Calculated properties

We ran LAK on r2SCAN geometries on an O atom (bonded to 1 In and 2 Ga; 2.55 Å from the defect) at an O vacancy holding one H (charge -1; as H on metal; the missing O was bonded to 1 In, 1 Ga and 2 Zn; nearest metals Ga at 1.9 Å, Zn at 2.1 Å, In at 2.3 Å, Ga at 2.4 Å and Zn at 2.5 Å) in a-InGaZnO4 cooled at a rate of 270 × 10¹² K/s (remark: such values missed their lab check; a learned potential made the glass; metals trap two of the electrons, and in HSE06 such forms are almost never as stable as charge +1) and found that its C_Q (e²qQ/h) of ¹⁷O is -4.81 MHz. We ran PBEsol + transition-state theory with r2SCAN vibrations on Mo5Si3 [I4/mcm] (0.2 at.% excess Si) (remark: the same calculation in r2SCAN missed its lab check on diffusion in compounds; a lower path may exist) and found that its diffusion activation energy Q in the c direction at 300 °C for net transport of entire formula units (not tracer diffusion) is 3.46 eV, its log10 of the mass-transport (not tracer) diffusion coefficient of whole formula units in cm²/s at 100 °C along the c axis is -45.2, its log10 of the mass-transport (not tracer) diffusion coefficient of whole formula units in cm²/s at 300 °C along the c axis is -29.0 and its log10 of the mass-transport (not tracer) diffusion coefficient of whole formula units in cm²/s at 400 °C along the c axis is -24.4. When the reaction SiH2I2(g) → SiH2I* + I* (dissociative adsorption) at two bonded surface atoms (bare Ge and bare Ge) on Ge(110) surface with its remaining dangling bonds terminated by H (1.36 nm² surface cell) is calculated with r2SCAN+rVV10 (remark: this method missed its lab check on barriers), the activation energy from the adsorbed state is 0.14 eV, the saddle-point energy relative to the separated reactants is -0.43 eV, the backward reaction barrier is 1.67 eV and the overall energy barrier (largest rise from any state to a later one) is 0.14 eV. When surface decomposition of SiH3I* to SiH2I* + H* on the Si termination of tetragonal-phase WSi2(112) is calculated with rev-vdW-DF2 (remark: DFT didn't follow the whole path), the stretched Si-H bond length in the TS geometry (bond breaking) is 1.57 angstrom, the magnitude of the imaginary vibrational wavenumber at the saddle point, slab kept rigid is 214 cm-1, the net adsorbate charge at the transition state from Bader analysis is -0.10 e and the zero-point energy correction to the forward activation energy is -0.07 eV. When the gas-phase dissociative ionization e⁻ + MgCl(NCO) → MgCl⁺ + NCO + 2 e⁻ is calculated with r2SCAN-D4//ωB97X-D3(BJ) (remark: not checked against measurements), the E_th (thermochemical, 0 K) is 12.34 eV. When interstitial Ni in 4H-SiC [P63mc] (4H polytype, neutral) is calculated with HSE06 (partly with r2SCAN force constants) + T-matrix (remark: not checked against measurements; from a small supercell, whose images affect the defect strongly), the phonon frequency at the scattering resonance is 4.9 THz. We ran HSE06 on Ta_Si in Si-I (charge 0, spin 1/2, about D2d symmetry, nucleus: Si with 3 Si at 2.35 Å and 1 Ta at 2.51 Å, 2.51 Å from the atom with the most spin, mean of 4 alike) and found that its atomic spin population (Voronoi partitioning) is 0.023 electrons, its s-orbital spin population in the atom's PAW sphere is -0.003 electrons, its PAW-sphere p spin population of the atom is -0.010 electrons and its integrated d spin density inside the atomic PAW sphere is 0.006 electrons. We ran r2SCAN+rVV10 on atomic O adsorbed on hydroxylated wurtzite ZnO(0001), with 5.6 bridging OH per nm² (at an adsorbate coverage of 0.92 per square nanometre) (remark: the slab has an unscreened polarization field; a bond of the surface opens) and found that its shortest O-Zn bond length between adsorbate and surface is 2.04 angstrom and its d(O_ads–O_surf), shortest is 1.48 angstrom. When hcp Ca [P63/mmc] (r2SCAN-optimized geometry) is calculated with r2SCAN, the v_F (Fermi-surface average) is 5.12 ×10⁵ m/s. We ran scalar-relativistic r2SCAN on a pair of neutral Ru and Bi atoms in vacuum (lowest-energy state found, with respect to the isolated atoms) (remark: not checked against measurements) and found that its potential energy of interaction with the atoms 0.4 Å apart is 8186.9 eV, its potential energy of interaction with the atoms 0.45 Å apart is 5724.2 eV, its potential energy of interaction with the atoms 0.5 Å apart is 4127.9 eV, its potential energy of interaction with the atoms 0.6 Å apart is 2304.0 eV, its potential energy of interaction with the atoms 0.7 Å apart is 1338.2 eV and its potential energy of interaction with the atoms 0.8 Å apart is 794.2 eV. We ran r2SCAN (VASP) on Sn on Ga's site at the intrinsic stacking fault on (111) in GaP [F-43m] (charge +1) and found that its tin Bader net charge at the nearest site to the fault plane is 1.0 e, its distance from Sn on the site closest to the fault plane to its nearest P neighbor is 2.498 angstrom, its off-center displacement of Sn at the site closest to the fault plane is 0.00 angstrom, its tin Bader net charge away from the fault (bulk-like site) is 1.0 e, its shortest nearest-neighbour distance d(Sn–P) at a site remote from the fault is 2.496 angstrom and its off-center displacement of Sn far from the fault is 0.00 angstrom. We ran binary-encounter-Bethe (BEB) theory on Hartree-Fock orbitals with an ωB97M-V threshold on gaseous CoBr(CO)3 (name: bromotricarbonylcobalt) (remark: not checked against measurements; Hartree-Fock's electronic state may differ from DFT's; a ground state's spin is unsure) and found that its k_iz (Maxwellian, T_e = 2 eV) is 3.8e-16 m³/s, its k_iz (Maxwellian, T_e = 3 eV) is 2.8e-15 m³/s, its k_iz (Maxwellian, T_e = 5 eV) is 1.7e-14 m³/s and its k_iz (Maxwellian, T_e = 10 eV) is 8.7e-14 m³/s.